Computed values

optB88-vdW//rev-vdW-DF2 run on reaction Ru(acac)2(CO)2* → Ru(CH3C(O)CHC(CH2)O)(acac)(CO)2* + H* on Ru(0001) precovered with 12.6 Si per nm², 1.59 nm² cell, acac: acetylacetonate (remark: the same calculation in rev-vdW-DF2 missed its lab check on clean surfaces' barriers; the surface itself rearranges; an adsorbed state may be short-lived; the layer has a lower arrangement that the search missed; the barrier may be far too high, as the path may not begin at the reactant's lowest pose; the layer rearranges into a lower form than its reference; the search may have missed a lower arrangement of the layer; only an estimate, as no saddle converged) finished: activation energy from the adsorbed reactant = 0.72 eV
rev-vdW-DF2 run on the reaction cyclo[CCHCHCHCH]* → CHCHCHCHC* on Mo(321) (remark: this method missed its lab check; the barrier may be far too high, as the path may not begin at the reactant's lowest pose) finished: activation energy from the adsorbed reactant = 1.06 eV